BLYP run on In2Mg6Sr (P4/mmm, #123) finished: cell volume per atom = 27.1 A^3/atom
r²SCAN-L run on Al2PtNb (P4/mmm, #123) finished: cell volume per atom = 15.6 A^3/atom